DFT (PBEsol) run on otherwise H-covered Si(001)-2×1, band of the wag of SiH2 bonded to two Si (mixed with the twist of SiH2 bonded to two Si; one mode per cell) at the reacting site after the step Si2H6(g) → Si2H5* + H* (at the two atoms of one dimer (bare Si and bare Si)), 2.4 nm² cell (remark: not checked against measurements; the product may have lower forms) finished: out-of-plane IR intensity per cell = 35 km/mol
rev-vdW-DF2 run on (101)-oriented alpha-cristobalite SiO₂ with 4.9 Q3 Si-OH surface sites per nm², band of the rock of SiH3 bonded to O (2 modes per cell) at the reacting site after the step Hf-O-H* + SiH3(NiPr2) → Hf-O-SiH3* + HNiPr2 (earlier: HfCl4 binds at O-H and loses Cl as HCl, then H2O replaces the grafted group's Cl with OH, releasing HCl (three times)), cell covering 1.6 square nanometres (remark: not checked against measurements; the product may have lower forms) finished: out-of-plane IR intensity per cell = 27 km/mol
rev-vdW-DF2 run on Ge(100)-(2×1) with coadsorbed OH and H (one pair per dimer, all OH along one edge of the dimer row), band of the rock of CH3 bonded to Si (mixed with the antisymmetric Si-C stretch of CH3 bonded to Si; the 2nd highest in wavenumber of 3 such; 2 modes per cell) at the reacting site after the step O-H* + SiMe3(NMe2) → O-SiMe3* + HNMe2, cell covering 1.3 square nanometres (remark: not checked against measurements; the product may have lower forms) finished: out-of-plane IR intensity per cell = 4.1 km/mol
r2SCAN+rVV10 run on hydroxylated (1̄11) face of monoclinic-phase HfO₂ with singly coordinated OH at 2.3 nm⁻² and bridging OH at 2.3 nm⁻², band of the symmetric C-H stretch of CH3 bonded to Si (3 modes per cell) at the reacting site after the step O-H* + SiMe3(NMe2) → O-SiMe3* + HNMe2, cell covering 1.3 square nanometres (remark: not checked against measurements; the product may have lower forms) finished: out-of-plane IR intensity per cell = 1.4 km/mol